1. LaTiSi₂(010) slab (Pmc2₁, no. 26), slab thickness = 18.9 Å: GGA-PBE average nearest-neighbor distance ⟨d_NN⟩ 2.618 Å, extent of the slab's atomic coordinates along the surface normal 17.26 Å, minimum interatomic distance 2.387 Å
2. NbOI2 (C2), sheet, 1 layer: PBE+D3(BJ) cleaving energy 0.29 J m⁻²
3. Sc₂S₂Se(100) slab (I4̄m2, no. 119), slab thickness = 5.7 Å: LDA (remark: doubtful: the gap is so narrow that the bands may be crossed or inverted) calculated E_g^dir 0.033 eV
4. Si2GeO6 (C2): rSCAN (remark: doubtful) m_h* (harmonic average over directions) 3.322 mₑ
5. InSb (P3m1, no. 156), substitutional gallium impurity at the indium site (Ga_In), sublattice concentration 1/18: GGA-PBE substitution energy 0.02 eV
6. LaSbTe(100) slab (P4/nmm, no. 129), slab thickness = 10.9 Å: PET-OMat-S (machine-learned potential) surface energy γ 0.77 J m⁻²
7. Li₃LaBi₂, (10-10) film, around 12 angstroms thick, outermost lithium swapped out for copper: HSE (remark: doubtful: the step to a band edge, which was taken from another method's bands, may not hold here) ionization potential 4.61 eV
8. α-quartz GeO₂(0001) slab, slab thickness = 7.7 Å: LDA (remark: doubtful: it includes the strain energy of another functional's geometry) surface energy γ 0.79 J m⁻²
9. GaAlO₃ (R3, no. 146), substitutional nitrogen impurity at the oxygen site (N_O) (site 2 of 2), sublattice concentration 1/24: GGA-PBE (remark: doubtful: it includes the strain energy of another functional's geometry) substitution energy 4.68 eV
10. PbSe (Cmcm, no. 63), sheet, 4L: LDA electron affinity (EA) 3.93 eV; vs measured: PbSe (Fm-3m): electron affinity 4.2 eV
11. CoSnO3 (R-3): rigid-ion Morse (force field) atomic volume 11.5 Å³ per atom
12. chalcopyrite AgAlSe₂(110) slab, slab thickness = 6.3 Å: GGA-PBEsol surface energy γ 0.38 J m⁻²
13. Hg2ZnTeS2 (Imm2), (100) surface, 6.4 Å film: r²SCAN electron affinity (EA) 4.24 eV
14. ZrSeTe (P3m1, no. 156): PET-MAD-S 1.6 (machine-learned potential) (remark: doubtful: it includes the strain energy of another functional's geometry) formation energy per atom -1.30 eV per atom
15. Ru₂CoNi₃Al₆ (Cmmm, no. 65): GGA-PBE Debye temperature derived from elastic moduli 535.0 K
16. BaIn2Al2 (Imm2), Si substituting for Al (4-fold site), 10% Si: GGA-PBEsol unit-cell parameter a 4.757 Å, unit cell dimension b 4.759 Å, lattice parameter c 11.44 Å, average distance from the dopant site to its 4 nearest neighbors 2.746 Å, ΔV_atom/V_atom -0.392 %
17. Al₃P₂As(112̄0) slab (P3m1, no. 156), slab thickness = 9.8 Å: PBE+D3(BJ) electron affinity (EA) 4.64 eV
18. SrAgAs (P6₃/mmc, no. 194), substitutional cadmium impurity at the silver site (Cd_Ag), with 12.5% cadmium: r²SCAN calculated E_LUMO − E_HOMO 0.000 eV
19. Sb₂Te₃ (Pnma, no. 62): LDA (remark: doubtful: it includes the strain energy of another functional's geometry) formation energy per atom -0.07 eV per atom; vs measured: Sb2Te3 (rhombohedral, R-3m): formation enthalpy -56.5 kJ/mol (298 K)
20. ordered Cd₀.₅Zn₀.₅Ga₂O₄ (F4̄3m, no. 216), substitutional nickel impurity at the gallium site (Ni_Ga), sublattice concentration 1/8: r²SCAN (remark: doubtful) calculated widest DOS gap near the Fermi level E_F 1.006 eV
21. Hf₂ZrCN₂ (I4/mmm, no. 139), substitutional titanium impurity at the zirconium site (Ti_Zr), sublattice concentration 1/5: r2SCAN+SOC average DOS within approximately ±0.4 eV of the Fermi level 0.223 states/eV per atom
22. BeHgZnTe₃(010) slab (Cm, no. 8), slab thickness = 8.5 Å: HSE06@PBE electron affinity (EA) 3.27 eV
23. CrMnTe₂ (R3m, no. 160): LDA net magnetization 2.22 Bohr magnetons per atom
24. FeSb (P63/mmc), (10-10) surface, 13.7 Å film: GGA-PBE average DOS within approximately ±0.2 eV of the Fermi level 1.123 states/eV per atom, spin polarization near the Fermi level -57.69 %, max. atomic spin moment m_s 1.883 μB
25. ordered Sc₀.₇₅In₀.₂₅N (Fmmm, no. 69), substitutional sulfur impurity at the nitrogen site (S_N) (site 2 of 3), sublattice concentration 1/16: GGA-PBEsol (remark: doubtful: it includes the strain energy of another functional's geometry) substitution energy 1.61 eV
26. ordered Al₁.₇₅In₀.₂₅NP (Cm, no. 8): GGA-PBE calculated density 3.213 g cm⁻³, average nearest-neighbor distance ⟨d_NN⟩ 2.054 Å, unit-cell parameter a 11.57 Å, unit cell dimension b 7.024 Å, lattice parameter c 8.364 Å, conventional-cell β 132.7 degrees
27. ordered Cd₀.₅Mg₀.₁₂₅Zn₀.₃₇₅Se₀.₃₇₅Te₀.₆₂₅ (Pm, no. 6): GLLB-SC conduction-band effective mass 0.11 mₑ
28. ordered Na₀.₅K₀.₅Cl (R3̄m, no. 166): HSE06@PBE calculated electronic band gap 6.23 eV
29. BiSb₃Te₄Se₂, neutral antimony antisite on the selenium site (Sb_Se) (site 2 of 2) in a sheet, supercell size: 20 atoms, reference: pure elements: PET-OMat-S+D3(BJ) (machine-learned potential) defect formation enthalpy ΔH_f 0.97 eV
30. rock-salt MgS (Fm-3m), (001) surface, 7.8 Å film: GGA-PBEsol ionization potential 5.62 eV
31. NaSrP(101̄0) slab (P6̄2m, no. 189), slab thickness = 6.7 Å: GGA-PBE ionization potential 2.82 eV
32. TaNb₅N₆ (P6̄, no. 174): MACE-MPA-0 (machine-learned potential) atomic volume 11.5 Å³ per atom